{"formula": "CO adlayer on the Rh(111) surface", "case": "A = 1.01 nm²", "xc": "RPBE//rev-vdW-DF2", "average E_ads at 12.9 adsorbates/nm², negative for exothermic adsorption [eV]": -1.11, "average E_ads at 15.9 adsorbates/nm², negative for exothermic adsorption [eV]": -0.66}
{"formula": "amorphous phase of InGaZnO4 (270 K/ps quench)", "case": "In atom (neighbours O at 2.09, 2.15, 2.18, 2.36, 2.36 and 2.41 Å; nearest metal Zn at 2.93 Å; 5.06 Å from the defect) at an O vacancy holding one H (charge 0; as H on metal; the missing O was bonded to 1 In, 1 Ga and 2 Zn; nearest metals Ga at 1.8 Å, Zn at 2.1 Å, In at 2.4 Å, Zn at 2.6 Å and Ga at 2.6 Å)", "xc": "HSE06 on r2SCAN geometries", "remark": "not checked against measurements; a learned potential made the glass; this method's Ga and In couplings were 30 to 70% too small in two measured radicals; the isotropic part lacks core polarization; this form is never the stable one in HSE06", "¹¹⁵In hyperfine tensor average (Axx + Ayy + Azz)/3 [MHz]": 34.1, "¹¹⁵In A-tensor principal value (smallest by absolute value) [MHz]": 32.8, "principal hyperfine parameter Aii of ¹¹⁵In (second largest in magnitude) [MHz]": 33.0, "¹¹⁵In HFCC (largest-magnitude principal component) [MHz]": 36.3}
{"formula": "single Nb atom adsorbed on graphene", "xc": "r2SCAN+rVV10", "remark": "this method missed its lab check on barriers; functionals disagree on its spin", "surface migration energy by the hopping mechanism, easiest direction [eV]": 0.219}
{"formula": "Co(0001) with one atom added on the surface", "case": "reaction Co(tfac)2* → Co(tfac)2(g) (tfac = trifluoroacetylacetonate) at the added Co atom (originally bonded to 3 Co), cell area 1.31 nm²", "xc": "RPBE//r2SCAN+rVV10", "remark": "not checked against measurements; another spin state is close in energy; crowded by its periodic images", "desorption energy (E_des) of the etch product [eV]": -1.35}
{"formula": "amorphous Ta75Si25 with one Ta atom replaced by Ag", "case": "site average", "xc": "DFT-r2SCAN", "remark": "not checked against measurements; a learned potential made the glass", "energy of substitution with Ag and Ta chemical potentials taken from the bulk elements [eV]": 1.33}
{"formula": "perovskite SrTiO3 with 3 Sr replaced by Ba in a supercell of 4 formula units", "case": "lowest arrangement found, (111) film at -2% biaxial strain, space group Pm, pseudocubic axes a ≤ b ≤ c", "xc": "r2SCAN+rVV10", "remark": "not checked against measurements; functionals disagree on how polar it is; for one orientation of the dopants; omits the quantum motion that keeps real SrTiO3 non-polar; includes local shifts around the defects", "average polar shift of Ti in the a direction [Å]": 0.069, "average polar shift of Ti in the b direction [Å]": 0.072, "average c-axis polar displacement of titanium atoms [Å]": 0.072}
{"formula": "an isolated pair of neutral Cu and Ba atoms", "case": "lowest electronic state found, relative to the separate atoms", "xc": "scalar-relativistic LDA", "remark": "not checked against measurements", "interaction potential at an internuclear distance of 0.3 Å [eV]": 9619.3, "interaction potential at an internuclear distance of 0.35 Å [eV]": 6468.8, "interaction potential at an internuclear distance of 0.4 Å [eV]": 4531.4, "interaction potential at an internuclear distance of 0.45 Å [eV]": 3182.6, "interaction potential at an internuclear distance of 0.5 Å [eV]": 2274.6, "interaction potential at an internuclear distance of 0.6 Å [eV]": 1251.7}
{"formula": "elemental silicon", "sg": "Fd-3m", "case": "recoiling Si atom, single 15.7 eV recoil event, 4 Si nearest neighbours, 144-atom supercell at 0 K, initial velocity ~3° from [221] and 19° from the vector to one of those neighbours, aimed to miss the Si atom 2.2 Å ahead by 0.8 Å", "xc": "r2SCAN molecular dynamics", "E_kin of the PKA at 37.65 fs [eV]": 1.77, "E_kin of the PKA at 55.36 fs [eV]": 0.87, "E_kin of the PKA at 86.27 fs [eV]": 0.02}
{"formula": "interstitial hydrogen in amorphous indium gallium zinc oxide (In:Ga:Zn = 3:1:2)", "case": "structure 4, 168 atoms per cell", "xc": "DFT-r2SCAN", "remark": "a learned potential made the glass; not checked against measurements", "mean energy over all O sites relative to the most stable form found, charge +1 [eV]": 0.78, "standard deviation of the O-site energies, all sites, +1 charge state [eV]": 0.37}
{"formula": "CH2C(O)NC* + O* → CHC(O)NC* + OH* on Ru(10-15)", "xc": "optB88-vdW//rev-vdW-DF2", "remark": "not checked against measurements", "reaction energy with each species adsorbed separately [eV]": 0.71}
{"formula": "oxygen vacancy in a TiN(111)/m-HfO2(001)/TiN(111) electrode stack", "case": "0.9 Å from the outermost electrode layer at interface 2, site with 1 Hf + 3 Ti nearest neighbours, areal density 6.3×10¹³ cm⁻²", "xc": "LAK", "remark": "one site in one model", "number of electrons transferred from the defect to the electrode (Bader)": 0.78}
{"formula": "α-quartz SiO2", "sg": "P3221", "case": "interstitial N, charge -2, spin 1/2, about C1 symmetry, nucleus: Si with 4 O at 1.68 to 1.74 Å and 1 N at 1.76 Å, 1.76 Å from the atom with the most spin", "xc": "r2SCAN on HSE06 geometries", "remark": "this charge is never the stable one; the isotropic part lacks core polarization", "isotropic hyperfine interaction with the ²⁹Si nucleus [MHz]": 33.0, "b(²⁹Si) (A∥ = a + 2b) [MHz]": -3.15}
{"formula": "gas-phase reaction between WO2Cl2 and Si2H6 yielding the addition product WO(SiH3O)(SiH3)Cl2", "xc": "ωB97X-D3(BJ)", "ΔS‡(298 K, 1 bar) relative to separated reactants on the singlet surface [J/(mol K)]": -174.0, "change in zero-point energy on going from the free reactants to the singlet transition state [kJ mol⁻¹]": 9.1}
{"formula": "one Na adatom on free-standing monolayer 1H-MoS2 with a 21.8° pentagon/heptagon tilt grain boundary (Mo-Mo bonded)", "case": "transition state for permeation through the layer", "xc": "r2SCAN+rVV10", "remark": "the spin state depends on the k-mesh", "Hirshfeld spin moment of Na [Bohr magnetons]": 0.01, "net spin magnetization [Bohr magnetons]": 1}
{"formula": "(Mg, Ti)-codoped AlN in the rocksalt structure (12.5% and 12.5% of cation sites, respectively)", "case": "0 GPa, Al36Mg6Ti6N48 quasirandom supercell, single configuration", "xc": "DFT-r2SCAN", "remark": "not checked against measurements", "a-axis lattice constant [Å]": 4.103}
{"formula": "gas-phase dissociative electron attachment e⁻ + SiF(NHMe) → SiF + NHMe⁻", "xc": "PBE0-D3(BJ)//ωB97X-D3(BJ)", "remark": "not checked against measurements", "thermochemical reaction threshold ΔE(0 K) [eV]": 3.99}
{"formula": "zinc-blende GaAs", "sg": "F-43m", "case": "interstitial B, charge +1, no free-carrier scattering, 1e20 defects/cm³", "xc": "PBEsol (partly with r2SCAN force constants) + T-matrix and Boltzmann transport", "remark": "the same calculation in r2SCAN missed its lab check on dopants that give free carriers; the defect's scattering is probably a little low; from a small supercell, whose images affect the defect strongly", "mean phonon-defect scattering rate τ⁻¹ at 0.5 THz from the force-constant perturbation VK alone [ns⁻¹]": 0.041, "mean phonon-defect scattering rate τ⁻¹ at 1 THz from the force-constant perturbation VK alone [ns⁻¹]": 1.6, "mean phonon-defect scattering rate τ⁻¹ at 1.5 THz from the force-constant perturbation VK alone [ns⁻¹]": 89, "mean phonon-defect scattering rate τ⁻¹ at 2 THz from the force-constant perturbation VK alone [ns⁻¹]": 71, "mean phonon-defect scattering rate τ⁻¹ at 3 THz from the force-constant perturbation VK alone [ns⁻¹]": 64, "mean phonon-defect scattering rate τ⁻¹ at 4 THz from the force-constant perturbation VK alone [ns⁻¹]": 51}
{"formula": "magnesia", "sg": "Fm-3m", "case": "F_i migration, path: the lowest for long-range travel, charge +1", "xc": "DD-r2SCAN", "remark": "not checked against measurements", "migration barrier [eV]": 2.57, "migration volume (positive if pressure raises the barrier) [Å3]": 1.5, "dE_m/dε for in-plane biaxial strain, (001) plane (ε > 0 in tension, min. over orientations) [meV/%]": -162, "rate of change of the diffusion barrier with equibiaxial tensile strain in the (001) plane, highest value over orientations [meV/%]": 45, "min. dE_m/dε over orientations (uniaxial stress ∥ [110], tensile ε > 0) [meV/%]": -113, "max. dE_m/dε over orientations (uniaxial stress ∥ [110], tensile ε > 0) [meV/%]": 21}
{"formula": "a-In–Ga–Zn–O with cation ratio In:Ga:Zn = 4:2:3", "case": "In atom (bonded to 6 O at 2.07 to 2.35 Å), quenched structure 1, no defects", "xc": "LAK on r2SCAN geometries", "remark": "such values missed their lab check, which had only other elements; a learned potential made the glass", "¹¹⁵In quadrupole coupling C_Q (eQV_zz/h) [MHz]": -286}
{"formula": "dissociation step *Mo(PF2)(PF3)3 → *Mo(PF2)(PF3)2 + *PF3 on the (110) facet of Mo", "xc": "rev-vdW-DF2", "remark": "this method missed its lab check; no saddle, as the path falls straight to the products", "proposed-path barrier height above the adsorbed initial state [eV]": 0.27}
{"formula": "4H-carborundum", "case": "pair made of interstitial carbon and silicon-site titanium (C_i–Ti_Si), 4H polytype, charge 0, Cs symmetry, local vibrational mode: the highest of 3, mainly a stretch of C-C", "xc": "DFT-r2SCAN", "fraction of the mode's kinetic energy localized on the defect's C atom": 0.57, "squared amplitude of the mode's normalized mass-weighted eigenvector on one C atom 1.34 Å from the defect's C": 0.41, "angle between the c axis and the displacement of the defect C atom [deg]": 82}
{"formula": "amorphous Ga2O3", "case": "O atom (bonded to 3 Ga; 2.74 Å from the defect) at an O vacancy holding one H (charge -1; as H on metal; the missing O was bonded to 3 Ga; nearest metals Ga at 1.3 Å, Ga at 1.6 Å, Ga at 2.6 Å, Ga at 3.5 Å and Ga at 3.5 Å)", "xc": "DFT-r2SCAN", "remark": "not checked against measurements; a learned potential made the glass; metals trap two of the electrons, and in HSE06 such forms are almost never as stable as charge +1; without the cell's charged background, about 0.2 eV higher per unit of positive charge; with the core hole its sign may differ", "initial-state O 1s core-level shift (CLS) from the mean O binding energy in the defect-free film [eV]": 0.19, "initial-state O 1s core-level shift (CLS) from the same atom's binding energy in the pristine structure [eV]": 0.48}
{"formula": "a-In–Ga–Zn–O with cation ratio In:Ga:Zn = 5:1:6", "case": "In atom (bonded to 6 O; 3.03 Å from the defect) at an O vacancy holding one H (charge -1; as H on metal; the missing O was bonded to 2 In and 2 Zn; nearest metals Zn at 1.8 Å, In at 2.0 Å, Zn at 2.3 Å, In at 2.7 Å and In at 3.7 Å)", "xc": "DFT-r2SCAN", "remark": "not checked against measurements; a learned potential made the glass; it may ionize in a larger cell; metals trap two of the electrons, and in HSE06 such forms are almost never as stable as charge +1; without the cell's charged background, about 0.2 eV higher per unit of positive charge; with the core hole its sign may differ", "initial-state In 1s core-level shift (CLS) from the mean In binding energy in the defect-free film [eV]": 0.18, "initial-state In 1s core-level shift (CLS) from the same atom's binding energy in the pristine structure [eV]": 0.01}
{"formula": "A-type lanthanum(III) oxide", "case": "interstitial oxygen (O_i), charge +1, spin 1/2, about Ci symmetry, nucleus: La with 7 O at 2.29 to 2.73 Å, 2.6 Å from the atom with the most spin, mean of 2 alike", "xc": "DFT-HSE06", "remark": "this charge is never the stable one; the isotropic part lacks core polarization", "¹³⁹La Fermi contact hyperfine coupling [MHz]": -4.58, "anisotropic HF constant b of ¹³⁹La (defined by A∥ = a + 2b) [MHz]": 3.47}